First-principles data

We ran r2SCAN on the neutral Vac_{Se} defect (next to 1 V and 2 W) in a sheet of WMoVSe6 (27-atom supercell) (remark: doubtful) and found that its electron affinity is 5.04 eV.